Calculated properties

Calculations on a V3Si/Si(001) Schottky junction, with As segregated at the interface with r2SCAN with HSE06 band edges (remark: this method failed its lab check) yield an electron barrier of 0.45 eV and a hole barrier of 0.67 eV.